Calculated properties

According to B2GP-PLYP-D3(BJ)//ωB97X-D3(BJ), gaseous Ti(NMe2)(OH)3 (name: (dimethylamido)trihydroxotitanium) (remark: not checked against measurements) has a vertical ionization energy of 8.40 eV, an adiabatic ionization energy (AIE) of 7.51 eV, an EA_ad of 0.27 eV and an anion VDE of 0.92 eV. At the LAK on r2SCAN geometries level, an O atom (bonded to 4 In; 4.00 Å from the defect) at interstitial H (charge -1; as a hydroxyl; nearest metals In at 2.6 Å, Zn at 2.7 Å, In at 2.7 Å, In at 2.7 Å and Zn at 2.8 Å) in amorphous In-Zn oxide (In:Zn = 2:1) (remark: such values missed their lab check; a learned potential made the glass; it may ionize in a larger cell; metals trap two of the electrons, and in HSE06 such forms are almost never as stable as charge +1) shows a ¹⁷O C_Q of -2.10 MHz. According to r2SCAN, O-for-N substitution in the TiN(001)/a-Al2O3/TiN(001) stack (interface 1, first electrode layer from the oxide, 1 aluminum and 5 titanium neighbours, N = 8.6×10¹³ cm⁻²) (remark: one site in one model; includes a wider rearrangement of the stack; not checked against measurements) has an E_form (E_F = electrode Fermi level, μ referenced to molecular O2 and N2) of -1.81 eV. At the CCSD(T)//ωB97X-D3(BJ) level, the gas-phase dissociation InMe(OMe)2 → InMe(OMe) + OCH3 (remark: not checked against measurements) shows a BDE(0 K) of 3.19 eV.